Computed values

DFT-PBEsol gives V substituting for W (site 1 of 5) in TaW5Mo (space group Fmm2) (10% V) a mean density of states in a window of roughly ±0.4 eV centred on E_F of 0.487 states/eV per atom.
r2SCAN+D3(BJ) predicts that monoclinic InSb₂S₄F (space group C2/m) has an orientationally averaged effective hole mass (harmonic average) of 1.168 m0.